First-principles data

Task: estimate the r²SCAN+rVV10 on r²SCAN geometries result for brittle cleavage along a (0001) sheet of As solutes occupying Ru lattice sites in Ru (space group P6$_3$/mmc) (As areal density 3.95 nm⁻², i.e. 1 per 4 in-plane primitive cells, uncharged cell, interlayer spacing 2.13 Å at the cut) (remark: not checked against measurements; r2SCAN probably overstates the clean faces' magnetism).
Answer: relaxed W$_{sep}$ (total for the two surfaces) 5.24 J m-2